Relaxed structures from a DFT study of these cases:
- the reaction Sn(NH2)3* + F* + NH3(g) → Sn(NH2)4* + HF(g) at a top Sn atom (originally bonded to 6 F) on SnF4(001)
- the reaction Sn(NH2)4* → Sn vacancy + Sn(NH2)4(g) at a top Sn atom (originally bonded to 6 F) on SnF4(001)
- the reaction Sn* + 4 F* → Sn vacancy + SnF4(g) at a top Sn atom (originally bonded to 6 F) on SnF4(001)
- the reaction Sn* + 4 F* + 4 NH3(g) → Sn vacancy + Sn(NH2)4(g) + 4 HF(g) at a top Sn atom (originally bonded to 6 F) on SnF4(001)
- the etch reaction SnF4(s) + 4 NH3(g) → Sn(NH2)4(g) + 4 HF(g) of bulk SnF4 (I4/mmm)
- a top Sn atom (originally bonded to 6 F) carrying 3 NH2 (the surface has 3 F fewer) on SnF4(001)
- a top Sn atom (originally bonded to 6 F) carrying 4 NH2 (the surface has 4 F fewer) on SnF4(001)

They can include metastable forms and reference structures, such as a clean host or a free molecule. Learned potentials proposed many of the starting structures, and made any amorphous part.

A slab (116 F, 8 H, 4 N and 30 Sn atoms), relaxed in r2SCAN+rVV10 with the first 40 atoms held:
158
Lattice="12.8433 0 0 0.0001 12.8432 0 0 0 30" pbc="T T F"
F 6.421 -0.001 6
F 2.568 1.284 6
F 11.558 2.568 6
F 7.705 3.852 6
F 3.853 5.136 6
F 0 6.421 6
F 8.99 7.705 6
F 5.137 8.99 6
F 1.284 10.274 6
F 10.274 11.558 6
Sn 6.421 -0.001 7.871
F 4.495 0.642 7.851
F 10.916 0.641 7.852
Sn 2.568 1.284 7.872
F 0.641 1.926 7.852
F 7.064 1.926 7.851
Sn 11.558 2.568 7.872
F 3.21 3.21 7.852
F 9.632 3.211 7.852
Sn 7.705 3.852 7.872
F 5.779 4.495 7.852
F 12.201 4.494 7.852
Sn 3.852 5.137 7.872
F 1.926 5.779 7.852
F 8.348 5.779 7.852
Sn -0.001 6.421 7.871
F 4.495 7.063 7.851
F 10.916 7.063 7.852
Sn 8.99 7.705 7.872
F 0.642 8.347 7.852
F 7.063 8.348 7.852
Sn 5.137 8.989 7.872
F 3.21 9.632 7.852
F 9.633 9.632 7.852
Sn 1.284 10.274 7.872
F 5.779 10.916 7.852
F 12.201 10.916 7.852
Sn 10.274 11.558 7.872
F 1.927 12.2 7.852
F 8.348 12.2 7.852
F 2.544 1.286 9.759
F 8.998 1.32 9.79
F 5.123 2.578 9.799
F 11.557 2.561 9.761
F 1.284 3.86 9.839
F 7.711 3.871 9.759
F 3.861 5.152 9.761
F 12.833 6.428 9.761
F 6.44 6.467 9.845
F 2.585 7.707 9.835
F 9.002 7.696 9.762
F 5.147 8.986 9.76
F 7.708 10.187 9.799
F 1.284 10.272 9.762
F 3.869 11.545 9.767
F 10.284 11.547 9.758
F 6.411 12.839 9.764
F 12.833 12.834 9.831
F 10.272 5.112 9.851
F 11.514 8.998 9.886
F 8.365 12.155 11.478
F 4.392 0.68 11.6
F 7.079 2.031 11.643
Sn 0.006 -0.001 11.72
F 10.896 0.601 11.727
Sn 8.947 1.26 11.676
F 0.61 1.939 11.726
Sn 5.116 2.571 11.692
F 3.212 3.244 11.717
Sn 1.283 3.862 11.73
F 5.767 4.493 11.679
F 12.196 4.482 11.723
Sn 10.274 5.118 11.739
F 8.351 5.749 11.737
F 1.935 5.789 11.719
Sn 6.427 6.413 11.732
F 4.535 7.133 11.744
Sn 2.579 7.713 11.725
F 0.651 8.351 11.704
F 3.26 9.636 11.704
Sn 7.702 10.263 11.689
F 5.77 10.828 11.687
Sn 3.854 11.571 11.654
F 1.927 12.186 11.684
F 9.653 3.157 11.77
F 10.863 7.07 11.762
F 7.184 8.336 11.788
Sn 11.564 8.978 11.775
F 9.619 9.665 11.849
F 12.183 10.917 11.76
F 6.259 0.113 13.229
F 3.869 11.599 13.541
F 0.002 0.009 13.603
F 5.164 2.604 13.581
F 1.248 3.869 13.613
F 10.289 5.096 13.619
F 6.474 6.293 13.603
F 2.597 7.738 13.607
F 7.797 10.781 13.58
N 8.926 0.823 13.704
F 2.586 1.356 13.688
F 3.882 5.231 13.697
F 12.841 6.437 13.703
F 11.614 8.966 13.653
F 1.449 10.255 13.68
H 9.752 0.218 13.805
F 7.881 3.615 13.81
F 5.695 8.971 13.794
F 11.357 2.455 13.857
F 8.868 7.884 13.963
F 10.426 11.447 14.095
H 9.147 1.699 14.178
Sn 7.295 12.67 14.838
H 5.022 11.531 14.967
H 5.938 1.901 15.388
F 0.679 1.956 15.509
F 3.6 9.695 15.465
Sn 2.648 1.375 15.593
F 3.267 3.344 15.598
F 12.194 4.495 15.619
F 5.825 4.557 15.588
Sn 3.899 5.322 15.592
F 1.91 5.798 15.615
Sn 12.818 6.474 15.597
F 10.858 6.957 15.616
F 4.4 7.272 15.615
F 0.759 8.364 15.598
Sn 1.671 10.217 15.564
N 5.816 11.289 15.566
F 2.111 12.214 15.597
F 4.479 0.765 15.723
Sn 11.636 2.555 15.74
Sn 7.706 3.779 15.716
F 8.624 5.568 15.698
Sn 5.673 9.052 15.705
F 12.6 10.943 15.684
F 11.078 0.571 15.845
N 6.88 1.753 15.77
F 9.612 2.914 15.824
F 6.847 7.34 15.94
Sn 8.9 7.694 15.853
F 10.255 9.39 16.028
F 7.768 9.482 15.955
Sn 10.676 11.346 16.01
N 8.669 12.028 16.362
H 5.517 11.602 16.492
H 6.701 1.607 16.766
H 8.211 11.236 16.819
H 8.782 12.757 17.068
F 1.752 10.15 17.437
F 2.401 1.44 17.46
F 3.943 5.251 17.465
F 12.833 6.47 17.469
F 11.713 2.62 17.609
F 7.644 3.789 17.608
F 5.394 9.195 17.567
F 9.063 7.538 17.713
F 11.009 11.457 17.87

A slab (116 F, 8 H, 4 N and 30 Sn atoms), relaxed in r2SCAN+rVV10 with the first 40 atoms held:
158
Lattice="12.8433 0 0 0.0001 12.8432 0 0 0 30" pbc="T T F"
F 6.421 -0.001 6
F 2.568 1.284 6
F 11.558 2.568 6
F 7.705 3.852 6
F 3.853 5.136 6
F 0 6.421 6
F 8.99 7.705 6
F 5.137 8.99 6
F 1.284 10.274 6
F 10.274 11.558 6
Sn 6.421 -0.001 7.871
F 4.495 0.642 7.851
F 10.916 0.641 7.852
Sn 2.568 1.284 7.872
F 0.641 1.926 7.852
F 7.064 1.926 7.851
Sn 11.558 2.568 7.872
F 3.21 3.21 7.852
F 9.632 3.211 7.852
Sn 7.705 3.852 7.872
F 5.779 4.495 7.852
F 12.201 4.494 7.852
Sn 3.852 5.137 7.872
F 1.926 5.779 7.852
F 8.348 5.779 7.852
Sn -0.001 6.421 7.871
F 4.495 7.063 7.851
F 10.916 7.063 7.852
Sn 8.99 7.705 7.872
F 0.642 8.347 7.852
F 7.063 8.348 7.852
Sn 5.137 8.989 7.872
F 3.21 9.632 7.852
F 9.633 9.632 7.852
Sn 1.284 10.274 7.872
F 5.779 10.916 7.852
F 12.201 10.916 7.852
Sn 10.274 11.558 7.872
F 1.927 12.2 7.852
F 8.348 12.2 7.852
F 7.71 10.272 9.685
F 0.003 0.017 9.833
F 2.563 1.283 9.762
F 8.981 1.282 9.754
F 5.119 2.558 9.827
F 11.55 2.558 9.762
F 7.713 3.846 9.761
F 3.848 5.14 9.761
F 6.415 6.407 9.826
F 12.838 6.427 9.761
F 8.989 7.722 9.761
F 5.15 8.997 9.76
F 11.539 8.974 9.85
F 1.274 10.281 9.762
F 10.279 11.549 9.758
F 3.811 11.573 9.802
F 6.437 12.828 9.764
F 1.283 3.846 9.869
F 10.284 5.151 9.86
F 2.554 7.722 9.87
Sn 8.961 1.296 11.641
Sn 7.66 10.262 11.567
F 5.755 10.904 11.612
F 8.462 12.149 11.638
Sn 12.834 0.014 11.722
F 4.506 0.635 11.698
F 10.87 0.599 11.714
F 7.063 1.936 11.667
Sn 5.119 2.568 11.719
F 3.209 3.221 11.748
F 9.648 3.185 11.699
F 5.774 4.476 11.7
F 12.195 4.496 11.737
F 1.918 5.791 11.741
F 8.354 5.787 11.716
Sn 6.412 6.407 11.718
F 4.505 7.098 11.721
F 7.1 8.331 11.659
Sn 11.549 8.989 11.739
F 3.237 9.639 11.729
F 9.601 9.676 11.742
F 12.154 10.935 11.705
Sn 3.829 11.569 11.692
F 0.616 1.933 11.756
Sn 1.279 3.863 11.76
Sn 10.269 5.135 11.752
F 10.869 7.087 11.786
Sn 2.566 7.713 11.762
F 0.628 8.367 11.761
F 1.91 12.208 11.751
F 9.034 1.229 13.55
F 7.616 10.282 13.467
F 6.745 12.767 13.495
F 5.182 2.525 13.605
F 1.264 3.877 13.639
F 10.277 5.092 13.628
F 6.473 6.35 13.588
F 2.578 7.738 13.639
F 11.463 9.157 13.617
F 3.929 11.585 13.577
F 12.685 12.779 13.599
F 2.568 1.307 13.722
F 7.774 3.747 13.72
F 3.909 5.228 13.722
F 1.405 10.279 13.732
F 11.524 2.452 13.825
F 12.789 6.491 13.752
F 5.419 8.906 13.83
F 8.959 7.884 14.041
H 10.026 12.272 13.98
H 9.437 10.725 14.118
N 9.542 11.62 14.594
H 5.188 11.544 14.955
H 6.207 1.635 15.145
Sn 7.589 12.376 15.215
Sn 2.683 1.348 15.631
F 0.692 1.881 15.579
F 3.241 3.324 15.581
Sn 7.747 3.699 15.629
F 5.828 4.478 15.597
F 12.234 4.481 15.622
Sn 3.917 5.276 15.622
F 1.924 5.799 15.617
F 0.681 8.376 15.624
F 3.473 9.727 15.645
Sn 1.528 10.251 15.628
F 12.401 10.973 15.623
F 2.038 12.222 15.643
F 4.513 0.731 15.729
N 7.065 1.594 15.711
Sn 11.647 2.529 15.718
F 9.686 3.037 15.742
F 8.576 5.559 15.72
Sn 12.82 6.449 15.65
F 10.859 6.963 15.732
F 4.349 7.242 15.706
Sn 5.597 9.015 15.728
N 5.859 11.205 15.653
F 6.814 7.35 15.919
Sn 8.879 7.667 15.927
F 10.981 0.583 15.962
F 7.798 9.481 15.968
F 10.257 9.403 16.32
Sn 10.574 11.386 16.422
H 5.471 11.519 16.544
H 6.713 1.571 16.671
N 8.612 12.026 17.136
F 2.483 1.432 17.503
F 7.645 3.654 17.524
F 3.94 5.171 17.493
F 0.045 6.435 17.522
F 1.46 10.221 17.502
F 11.705 2.641 17.59
F 5.412 9.134 17.608
H 8.163 11.28 17.667
F 8.952 7.479 17.789
H 8.702 12.825 17.762
F 11.362 11.515 18.127

A slab (116 F, 8 H, 4 N and 30 Sn atoms), relaxed in r2SCAN+rVV10 with the first 40 atoms held:
158
Lattice="12.8433 0 0 0.0001 12.8432 0 0 0 30" pbc="T T F"
F 6.421 -0.001 6
F 2.568 1.284 6
F 11.558 2.568 6
F 7.705 3.852 6
F 3.853 5.136 6
F 0 6.421 6
F 8.99 7.705 6
F 5.137 8.99 6
F 1.284 10.274 6
F 10.274 11.558 6
Sn 6.421 -0.001 7.871
F 4.495 0.642 7.851
F 10.916 0.641 7.852
Sn 2.568 1.284 7.872
F 0.641 1.926 7.852
F 7.064 1.926 7.851
Sn 11.558 2.568 7.872
F 3.21 3.21 7.852
F 9.632 3.211 7.852
Sn 7.705 3.852 7.872
F 5.779 4.495 7.852
F 12.201 4.494 7.852
Sn 3.852 5.137 7.872
F 1.926 5.779 7.852
F 8.348 5.779 7.852
Sn -0.001 6.421 7.871
F 4.495 7.063 7.851
F 10.916 7.063 7.852
Sn 8.99 7.705 7.872
F 0.642 8.347 7.852
F 7.063 8.348 7.852
Sn 5.137 8.989 7.872
F 3.21 9.632 7.852
F 9.633 9.632 7.852
Sn 1.284 10.274 7.872
F 5.779 10.916 7.852
F 12.201 10.916 7.852
Sn 10.274 11.558 7.872
F 1.927 12.2 7.852
F 8.348 12.2 7.852
F 7.716 10.275 9.714
F 0.005 0.032 9.832
F 2.568 1.286 9.762
F 8.978 1.275 9.763
F 5.135 2.559 9.808
F 11.545 2.56 9.762
F 7.715 3.844 9.761
F 3.851 5.133 9.761
F 6.42 6.399 9.831
F 12.836 6.425 9.761
F 8.989 7.721 9.761
F 5.15 8.996 9.761
F 11.531 8.968 9.831
F 1.27 10.28 9.761
F 3.816 11.573 9.825
F 10.276 11.555 9.758
F 6.441 12.834 9.764
F 1.275 3.845 9.86
F 10.279 5.15 9.867
F 2.561 7.721 9.852
Sn 7.661 10.256 11.597
F 5.765 10.913 11.617
Sn 12.839 0.014 11.721
F 4.512 0.636 11.701
F 10.869 0.604 11.728
Sn 8.965 1.291 11.651
F 7.065 1.933 11.681
Sn 5.119 2.567 11.699
F 3.209 3.212 11.72
F 9.647 3.181 11.708
F 5.785 4.474 11.705
F 12.194 4.492 11.741
F 1.918 5.79 11.725
F 8.355 5.801 11.729
Sn 6.411 6.405 11.722
F 4.501 7.085 11.701
Sn 2.568 7.712 11.744
F 7.101 8.327 11.661
F 0.631 8.352 11.735
Sn 11.558 8.992 11.719
F 3.203 9.648 11.724
F 12.155 10.941 11.661
Sn 3.834 11.566 11.717
F 8.471 12.142 11.67
F 0.618 1.933 11.753
Sn 1.279 3.862 11.751
Sn 10.27 5.135 11.757
F 10.874 7.09 11.787
F 9.611 9.681 11.752
F 1.915 12.211 11.755
F 7.623 10.226 13.502
F 6.735 12.739 13.489
F 8.999 1.237 13.57
F 5.165 2.536 13.587
F 1.304 3.871 13.628
F 10.266 5.094 13.632
F 6.452 6.422 13.597
F 2.574 7.73 13.623
F 11.534 9.196 13.592
F 3.942 11.582 13.6
F 12.678 12.763 13.596
F 2.556 1.284 13.722
F 7.776 3.822 13.692
F 3.918 5.196 13.681
F 5.223 9.021 13.685
F 1.314 10.302 13.736
F 11.548 2.45 13.823
F 12.777 6.458 13.752
H 9.456 10.813 13.971
F 9.154 7.991 14.057
H 10.201 12.298 14.135
N 9.579 11.622 14.574
H 6.266 1.763 14.959
H 5.266 11.689 15.169
Sn 7.671 12.502 15.186
Sn 2.69 1.302 15.629
N 7.054 1.704 15.616
F 0.706 1.829 15.624
F 3.254 3.288 15.579
Sn 7.783 3.789 15.604
F 12.374 4.389 15.631
F 5.828 4.482 15.582
Sn 3.922 5.229 15.579
F 1.97 5.823 15.566
Sn 12.842 6.377 15.649
F 4.489 7.189 15.613
F 0.632 8.345 15.59
Sn 5.33 9.104 15.589
F 3.326 9.711 15.591
Sn 1.345 10.267 15.633
F 4.526 0.681 15.679
Sn 11.641 2.462 15.726
F 9.729 3.195 15.697
F 8.382 5.738 15.679
F 7.018 7.996 15.7
F 12.302 11.083 15.704
N 6 11.202 15.7
F 2.013 12.191 15.662
F 10.839 6.627 15.779
F 10.905 0.61 15.935
Sn 9.085 7.755 15.939
F 10.78 9.066 16.193
F 8.574 9.836 16.321
Sn 10.348 11.056 16.448
H 6.602 1.662 16.532
H 5.762 11.391 16.677
N 8.686 12.335 17.097
H 9.017 0.381 17.468
F 2.569 1.396 17.509
F 7.7 3.722 17.498
F 3.935 5.209 17.453
F 0.128 6.42 17.516
F 5.254 9.156 17.484
F 1.386 10.179 17.504
F 11.664 2.643 17.599
F 8.972 7.481 17.787
H 8.153 11.875 17.832
F 11.053 11.075 18.194

A slab (116 F, 8 H, 4 N and 30 Sn atoms), relaxed in r2SCAN+rVV10 with the first 40 atoms held:
158
Lattice="12.8433 0 0 0.0001 12.8432 0 0 0 30" pbc="T T F"
F 6.421 -0.001 6
F 2.568 1.284 6
F 11.558 2.568 6
F 7.705 3.852 6
F 3.853 5.136 6
F 0 6.421 6
F 8.99 7.705 6
F 5.137 8.99 6
F 1.284 10.274 6
F 10.274 11.558 6
Sn 6.421 -0.001 7.871
F 4.495 0.642 7.851
F 10.916 0.641 7.852
Sn 2.568 1.284 7.872
F 0.641 1.926 7.852
F 7.064 1.926 7.851
Sn 11.558 2.568 7.872
F 3.21 3.21 7.852
F 9.632 3.211 7.852
Sn 7.705 3.852 7.872
F 5.779 4.495 7.852
F 12.201 4.494 7.852
Sn 3.852 5.137 7.872
F 1.926 5.779 7.852
F 8.348 5.779 7.852
Sn -0.001 6.421 7.871
F 4.495 7.063 7.851
F 10.916 7.063 7.852
Sn 8.99 7.705 7.872
F 0.642 8.347 7.852
F 7.063 8.348 7.852
Sn 5.137 8.989 7.872
F 3.21 9.632 7.852
F 9.633 9.632 7.852
Sn 1.284 10.274 7.872
F 5.779 10.916 7.852
F 12.201 10.916 7.852
Sn 10.274 11.558 7.872
F 1.927 12.2 7.852
F 8.348 12.2 7.852
F 2.575 1.277 9.762
F 8.974 1.273 9.779
F 5.151 2.556 9.841
F 11.549 2.563 9.761
F 1.286 3.847 9.819
F 7.706 3.843 9.762
F 3.856 5.134 9.761
F 10.269 5.136 9.815
F 6.423 6.423 9.831
F 12.842 6.423 9.76
F 2.576 7.707 9.815
F 8.987 7.713 9.761
F 5.141 9 9.762
F 11.552 9.001 9.819
F 1.29 10.277 9.761
F 7.697 10.288 9.818
F 3.87 11.561 9.775
F 10.263 11.562 9.762
F 6.423 12.839 9.762
F 12.841 12.84 9.813
Sn 0 0 11.704
F 4.518 0.628 11.729
F 10.91 0.63 11.686
Sn 8.994 1.282 11.666
F 0.631 1.929 11.702
F 7.068 1.897 11.747
Sn 5.141 2.568 11.732
F 3.211 3.202 11.709
F 9.623 3.206 11.695
Sn 1.286 3.852 11.71
F 5.791 4.491 11.717
F 12.2 4.491 11.702
Sn 10.275 5.137 11.706
F 1.925 5.778 11.702
F 8.35 5.782 11.716
Sn 6.422 6.421 11.722
F 4.496 7.067 11.716
F 10.911 7.067 11.7
Sn 2.569 7.705 11.705
F 0.643 8.35 11.694
F 7.059 8.355 11.711
Sn 11.559 8.991 11.71
F 3.228 9.634 11.697
F 9.629 9.646 11.719
Sn 7.704 10.274 11.707
F 5.781 10.939 11.744
F 12.191 10.921 11.716
Sn 3.851 11.56 11.662
F 1.929 12.202 11.679
F 8.328 12.207 11.738
F 0.001 0.005 13.588
F 9.066 1.279 13.558
F 5.141 2.573 13.613
F 1.275 3.857 13.596
F 10.287 5.141 13.589
F 6.423 6.429 13.605
F 2.555 7.697 13.588
F 11.568 8.982 13.593
F 7.695 10.242 13.598
F 3.789 11.574 13.554
F 2.54 1.308 13.7
F 11.543 2.568 13.728
F 3.848 5.113 13.703
F 12.83 6.425 13.72
F 9 7.727 13.734
F 1.301 10.251 13.691
F 7.712 3.839 13.764
F 5.135 9.011 13.776
F 10.214 11.556 13.804
F 6.475 12.804 14.098
H 8.305 1.466 15.101
H 4.569 11.384 15.102
H 7.865 10.818 15.371
F 12.255 11.097 15.545
Sn 2.558 1.308 15.594
F 0.567 1.75 15.616
Sn 11.554 2.583 15.618
F 5.7 4.298 15.643
F 12.433 4.42 15.649
Sn 3.852 5.148 15.595
F 8.151 5.835 15.592
F 1.985 5.966 15.608
Sn 0 6.415 15.61
F 4.67 7.003 15.576
Sn 9 7.671 15.625
F 0.403 8.413 15.649
Sn 1.253 10.264 15.582
F 2.135 12.128 15.58
F 10.655 0.733 15.66
F 4.523 0.983 15.675
F 2.975 3.304 15.659
F 9.781 3.563 15.694
Sn 7.697 3.832 15.674
F 10.846 6.808 15.661
F 7.153 8.586 15.658
Sn 5.116 9.001 15.686
F 3.04 9.293 15.685
F 9.979 9.456 15.715
Sn 10.252 11.533 15.71
N 7.73 1.741 15.905
N 5.111 11.099 15.926
Sn 6.436 0.007 16.046
N 8.165 11.511 16.061
H 8.313 1.647 16.74
H 4.484 11.204 16.726
H 8.122 11.067 16.982
F 2.499 1.226 17.474
F 11.555 2.53 17.494
F 3.848 5.163 17.469
F 0.023 6.42 17.483
F 8.942 7.673 17.5
F 1.277 10.358 17.458
F 7.669 4.06 17.558
F 5.15 8.747 17.565
F 10.593 11.579 17.574
N 6.323 0.22 18.047
H 6.213 1.188 18.335
H 5.584 12.538 18.502

A slab (116 F, 8 H, 4 N and 30 Sn atoms), relaxed in r2SCAN+rVV10 with the first 40 atoms held:
158
Lattice="12.8433 0 0 0.0001 12.8432 0 0 0 30" pbc="T T F"
F 6.421 -0.001 6
F 2.568 1.284 6
F 11.558 2.568 6
F 7.705 3.852 6
F 3.853 5.136 6
F 0 6.421 6
F 8.99 7.705 6
F 5.137 8.99 6
F 1.284 10.274 6
F 10.274 11.558 6
Sn 6.421 -0.001 7.871
F 4.495 0.642 7.851
F 10.916 0.641 7.852
Sn 2.568 1.284 7.872
F 0.641 1.926 7.852
F 7.064 1.926 7.851
Sn 11.558 2.568 7.872
F 3.21 3.21 7.852
F 9.632 3.211 7.852
Sn 7.705 3.852 7.872
F 5.779 4.495 7.852
F 12.201 4.494 7.852
Sn 3.852 5.137 7.872
F 1.926 5.779 7.852
F 8.348 5.779 7.852
Sn -0.001 6.421 7.871
F 4.495 7.063 7.851
F 10.916 7.063 7.852
Sn 8.99 7.705 7.872
F 0.642 8.347 7.852
F 7.063 8.348 7.852
Sn 5.137 8.989 7.872
F 3.21 9.632 7.852
F 9.633 9.632 7.852
Sn 1.284 10.274 7.872
F 5.779 10.916 7.852
F 12.201 10.916 7.852
Sn 10.274 11.558 7.872
F 1.927 12.2 7.852
F 8.348 12.2 7.852
F -0.001 -0.001 9.824
F 6.421 0 9.762
F 2.576 1.28 9.761
F 8.98 1.278 9.802
F 5.143 2.558 9.802
F 11.553 2.564 9.761
F 1.289 3.845 9.819
F 7.702 3.845 9.761
F 3.856 5.132 9.761
F 10.266 5.131 9.819
F 0 6.421 9.76
F 6.421 6.421 9.824
F 2.577 7.711 9.82
F 8.986 7.711 9.761
F 5.141 8.997 9.761
F 11.553 8.998 9.82
F 1.289 10.278 9.761
F 7.7 10.285 9.801
F 3.863 11.564 9.802
F 10.266 11.562 9.762
Sn -0.001 0 11.714
F 4.511 0.639 11.725
F 10.909 0.636 11.706
Sn 8.99 1.281 11.69
F 0.644 1.925 11.715
F 7.061 1.911 11.725
Sn 5.14 2.569 11.69
F 3.215 3.197 11.71
F 9.62 3.206 11.71
Sn 1.285 3.853 11.71
F 5.784 4.488 11.705
F 12.199 4.491 11.7
Sn 10.274 5.136 11.71
F 1.931 5.777 11.7
F 8.346 5.775 11.715
Sn 6.421 6.421 11.714
F 4.496 7.067 11.716
F 10.912 7.065 11.7
Sn 2.568 7.707 11.71
F 0.643 8.351 11.7
F 7.058 8.355 11.705
Sn 11.557 8.99 11.71
F 3.222 9.637 11.71
F 9.628 9.645 11.71
Sn 7.703 10.274 11.69
F 5.781 10.932 11.725
F 12.198 10.918 11.716
Sn 3.852 11.561 11.691
F 1.933 12.207 11.705
F 8.331 12.204 11.725
F 0 0 13.596
F 9.014 1.268 13.582
F 5.152 2.592 13.582
F 1.275 3.859 13.592
F 10.281 5.146 13.592
F 6.422 6.422 13.596
F 2.561 7.697 13.593
F 11.567 8.982 13.592
F 7.69 10.25 13.582
F 3.829 11.574 13.582
F 11.527 2.576 13.723
F 3.844 5.105 13.722
F 0 6.421 13.727
F 8.999 7.738 13.721
F 1.317 10.266 13.723
F 2.609 1.289 13.779
F 7.711 3.81 13.779
F 5.13 9.032 13.778
F 10.234 11.553 13.779
F 6.421 -0.001 13.938
H 8.468 1.457 15.338
H 4.964 2.048 15.341
H 7.879 10.796 15.337
H 4.373 11.387 15.341
F 10.663 0.735 15.64
F 0.583 1.732 15.557
Sn 11.588 2.578 15.614
F 5.686 4.242 15.639
F 12.449 4.423 15.646
Sn 3.844 5.167 15.613
F 8.155 5.837 15.554
F 1.997 6.027 15.646
Sn 0 6.421 15.618
F 10.845 6.815 15.646
F 4.688 7.005 15.555
Sn 8.999 7.676 15.613
F 0.394 8.419 15.646
F 7.156 8.6 15.637
Sn 1.255 10.265 15.614
F 12.26 11.11 15.556
F 2.181 12.107 15.642
Sn 2.588 1.304 15.687
F 2.872 3.377 15.704
F 9.799 3.55 15.704
Sn 7.725 3.833 15.686
Sn 5.118 9.009 15.686
F 3.044 9.294 15.706
F 9.971 9.465 15.704
Sn 10.255 11.539 15.686
Sn 6.421 0 15.886
N 4.685 1.308 15.989
N 7.73 1.736 15.988
N 5.113 11.107 15.988
N 8.158 11.534 15.987
H 4.757 1.687 16.937
H 8.111 1.662 16.935
H 4.735 11.179 16.937
H 8.085 11.153 16.935
F 11.6 2.514 17.488
F 3.907 5.179 17.487
F 0 6.421 17.491
F 8.934 7.664 17.486
F 1.242 10.329 17.488
F 2.297 1.255 17.557
F 7.675 4.125 17.556
F 5.169 8.718 17.556
F 10.545 11.588 17.557
F 6.422 12.842 17.835

A molecule (8 H, 4 N and 1 Sn atoms), relaxed in r2SCAN+rVV10:
13
pbc="F F F"
Sn 0 0 0
N -1.983 -0.168 0.398
H -2.255 0.262 1.274
H -2.572 0.22 -0.329
N 0.832 -0.766 1.686
H 0.477 -1.683 1.926
H 1.841 -0.831 1.642
N 1.031 1.735 -0.221
H 0.696 2.308 -0.986
H 1.029 2.309 0.613
N 0.12 -0.801 -1.862
H 1.068 -0.858 -2.213
H -0.285 -1.727 -1.927

A molecule (8 H, 4 N and 1 Sn atoms), relaxed in r2SCAN+rVV10:
13
pbc="F F F"
Sn -0.01 0.028 -0.07
N -1.49 1.15 0.763
H -2.405 0.79 0.513
H -1.45 1.197 1.774
N 1.085 1.233 -1.266
H 0.828 2.208 -1.174
H 2.081 1.157 -1.103
N -0.953 -1.292 -1.284
H -0.402 -1.492 -2.11
H -1.171 -2.179 -0.847
N 1.307 -0.883 1.201
H 1.679 -0.251 1.902
H 0.903 -1.667 1.701
